Computed values

Fe3CrV4O16 [C2]; r2SCAN+U; maximum longitudinal piezoelectric coefficient d_33 0.8 pC/N; maximum longitudinal piezoelectric stress coefficient 0.12 C m⁻²; maximum e31,f 0.11 C m⁻²; piezoelectric d coefficient for hydrostatic loading 0.4 pC/N; minimum principal piezoelectric strain coefficient for a field along the polar axis -0.2 pC/N; max. piezoelectric shear coefficient d_shear 1.9 pC/N
(10-14)-oriented Bi4GeSe7 surface [P-3m1]; r2SCAN meta-GGA; surface energy γ 0.29 J/m^2
HfVO4 (hafnium vanadium oxide) [P2/c]; r2SCAN+U, with HSE06's ε∞; maximum phonon frequency ω_max at Γ (with NAC) 849 cm^-1
CuMnTeO6 [Pc]; r2SCAN+U; largest site-resolved magnetic moment 2.67 μ_B; μ_0M 0.25 T; min(E_non-FM) − E_FM -3 meV per magnetic atom